First-principles data

With r²SCAN, we obtain for B22H2Li2O43Sr8 in P-1, no. 2 a bulk over shear modulus of 1.64, a longitudinal sound speed of 6.50 km/s, a transverse sound speed of 3.77 km/s, a mean sound speed of 4.18 km/s, a Debye temperature of 571 K and a minimum lattice thermal conductivity of 1.6 W/(m K).